Simulation summary

Within HSE06, In on Hf's site next to a vacancy of O in monoclinic HfO2 (space group P21/c) (charge +2, spin 1/2, on the O site with 3 Hf at a mean 2.08 Å, about C1 symmetry, nucleus: Hf with 7 O at 2.04 to 2.27 Å, 2.27 Å from the atom with the most spin) (remark: the isotropic part lacks core polarization) is found to have a principal component of A(¹⁷⁷Hf) with the smallest absolute value of -16.1 MHz, a ¹⁷⁷Hf HFC principal value A_ii (second largest in magnitude) of -16.8 MHz and a largest-magnitude principal value of the ¹⁷⁷Hf hyperfine tensor of -18.6 MHz.